DFT results

With DFT-PBEsol, we obtain for Cu2SnTe3 (Cm) a volume of 28.2 Å^3/atom.
With PBEsol+U, we obtain for Cu substituting for Ge in Mg2GeO4 (Fd-3m) (25% Cu) a net magnetic moment of the simulation cell (spin only) of 2.999 μ_B and a maximum local spin moment of 0.980 μ_B.